First-principles data

Task: estimate the DFT-PBEsol result for a neutral magnesium vacancy (V_Mg) in MgYAgCu (space group #216) (32-atom cell).
Answer: DOS near EF (about ±0.4 eV) 0.650 states/eV per atom

Q: What does N12 give for a neutral In-on-As antisite (site 2 of 2) in InGaAs2 (space group C222) (24-atom cell) (remark: doubtful)?
A: The total magnetic moment per cell is 0.273 Bohr magnetons and the largest atomic spin magnetic moment is 0.038 Bohr magnetons.

Task: estimate the DFT (r2SCAN) result for a neutral silicon vacancy (V_Si) (next to 1 Mo, 5 Si and 4 W) in W3MoGe2Si6 (space group #6) (24-atom cell, from the pure elements).
Answer: E_form 2.82 eV

Q: What does BEEF-vdW give for a 2D form of PbBi2S4 (space group #166) (1 layer)?
A: The calculated direct band gap is 1.493 eV.

Task: estimate the DFT (r2SCAN) result for HfPt2O6 (space group #162).
Answer: formation energy -1.61 eV per atom

Task: estimate the vdW-DF2 result for a neutral H vacancy in LiH3N3C3O3Cl (space group R3m) (28-atom cell, from the pure elements) (remark: doubtful: it includes the strain energy of another functional's geometry).
Answer: E_form 2.57 eV

Task: estimate the r2SCAN+rVV10 result for the (110) surface of Ti4RuFe3 (space group P4/mmm) (8.4 Å film).
Answer: surface energy 3.17 J/m²

Task: estimate the PET-MAD-S 1.6 (machine-learned potential) result for a neutral Ca vacancy in CaGa3Al (space group I4mm) (25-atom cell, from the pure elements).
Answer: E_form 2.49 eV